Computed values

| formula | space group | theory | formation energy referenced to the P-3m1 phases of La2O3 and Y2O3 [meV per atom] |
|---|---|---|---|
| Y3LaO6 | Cm | PET-OMat-S (machine-learned potential) | 15.38 |